First-principles data

HSE predicts that Sr2CoO3 (Immm, orthorhombic) has a calculated least direct gap of 2.79 eV.
HSE gives Ca6ZrO8 (Fm-3m, cubic) a calculated least direct gap of 5.76 eV.
HSE predicts that Ba3Sn2 (P43212) has a calculated least direct gap of 0.94 eV and a calculated band gap with spin-orbit coupling of 0.73 eV.
HSE predicts that MgBe2Te3 (Cmc2_1, orthorhombic) has a calculated least direct gap of 3.36 eV and a calculated band gap with spin-orbit coupling of 2.85 eV.
HSE predicts that rock salt BaTe (Fm-3m, cubic) has a calculated least direct gap of 2.74 eV, a calculated band gap with spin-orbit coupling of 2.04 eV, a density of 5.03 g/cm³ and an energy above competing phases of -298 meV/atom. In experiments on it, the density is 5.13 g/cm³ (298 K).
HSE06+D3 predicts that Ag2HgSnTe4 (I-42m, tetragonal) has a calculated least direct gap of 0.38 eV, a density of 6.75 g/cm³ and an energy above competing phases of 47 meV/atom.
HSE gives BaAgSeF (P4/nmm) a calculated least direct gap of 2.24 eV, a density of 6.30 g/cm³ and an energy above competing phases of -39 meV/atom.
HSE predicts that Ba3Al2N4 (Pnna, orthorhombic) has a calculated least direct gap of 2.74 eV, a calculated band gap with spin-orbit coupling of 2.63 eV, a density of 5.48 g/cm³ and an energy above competing phases of -28 meV/atom. In the lab, it shows a density of 5.457 g/cm³ (orthorhombic, single crystal, calculated from lattice parameters).
HSE predicts that Gd5C2Cl9 (P2_1/c, monoclinic) has a calculated least direct gap of 1.31 eV.
HSE predicts that Ba3InAs3 (Pnma) has a calculated least direct gap of 1.05 eV.
HSE gives YBiSe3 (R3m) a calculated least direct gap of 1.57 eV.
HSE predicts that BaSbTe3 (P2_12_12_1, orthorhombic) has a calculated least direct gap of 1.16 eV, a calculated band gap with spin-orbit coupling of 0.81 eV, a density of 5.80 g/cm³ and an energy above competing phases of -10 meV/atom.